Computed values

[RPBE//rev-vdW-DF2] AlCl4/NiAl(110) with mixed Al/Ni termination (remark: the same calculation in rev-vdW-DF2 missed its lab check): reaction energy of formation from solid aluminum, gaseous HCl and gaseous H2 = -4.10 eV
[r²SCAN + T-matrix] ZnInGaO4 (R3m), La on Zn's site, ordered model, charge +1 (remark: not checked against measurements; the defect's scattering is probably a little low; a weak resonance can come from the cell's size; the real, disordered material conducts heat much less well): frequency of resonant phonon scattering = 1.5 THz
[PBE0-D3(BJ)/SMD//B3LYP-D4 with no outer waters] aqueous conversion of [Ru(NH2OH)2(H2O)4]³⁺ (octahedral, doublet, ligand bound by 1 O on N and 1 amine N, protonated at O on N and amine N) to [Ru(NH2OH)2(H2O)4]³⁺ (octahedral, doublet, ligand bound by 2 O on N, protonated at amine N ×2), ligand, in any protonation state: hydroxylamine (remark: not checked against measurements): ΔG° at 25 °C = 3.8 kJ mol⁻¹
[optB88-vdW//r²SCAN+rVV10] a-SiO2 with a surface OH coverage of 4.1 per nm², HfI4 adsorbed on a full inhibitor layer of bis(dimethylamino)dimethylsilane (bound by SiMe2(NMe2)2 + H* → SiC4H12N* + C2H7N; 2.1 per nm²), supercell area of 1.45 nm² (remark: not checked against measurements; one patch of a glass that a learned potential made; the slab has a lower form): adsorption energy for molecular (undissociated) adsorption, negative if favourable = -0.58 eV
[transition-state theory on r²SCAN+rVV10 with RPBE's prefactor] a single P adatom on Co(0001) (remark: this method missed its lab check on barriers; the program warned about an electronic state; only a scale, as the barrier is under 3 kT): hopping rate per path in the easiest direction at 100 °C = 2.3e+11 s⁻¹, hopping rate per path in the easiest direction at 250 °C = 5.3e+11 s⁻¹, hopping rate per path in the easiest direction at 400 °C = 8.3e+11 s⁻¹
[HSE06 on r²SCAN+rVV10 geometries] rock salt Ga0.75Sc0.25N with In on 8.33% of the cation sites, stress-free, one quasi-random Ga32Sc12In4N48 cell (remark: this method missed its lab check): calculated E_gap (counting any defect levels) = 2.48 eV
[HISS] wurtzite aluminum nitride, germanium-for-nitrogen substitution (GeN), spin state with total moment 0 μB for defect charge +5 and 1 μB for defect charge +4 (remark: one charge is never the lowest (negative U); an unsure charge correction; such values missed their lab check): classical (Franck-Condon) emission energy for radiative electron capture at charge +5 = 3.01 eV, vertical valence-band-to-defect transition energy, initial charge +5 = 3.61 eV
[harmonic transition-state theory on RPBE//rev-vdW-DF2] the reaction SiH2I2* → SiH2I* + I* on Cu(111) (remark: an adsorbate has partly split; it probably has a faster way to split): 200 °C forward rate constant, log10(k/s⁻¹) = 12.2, 300 °C forward rate constant, log10(k/s⁻¹) = 12.2, 400 °C forward rate constant, log10(k/s⁻¹) = 12.2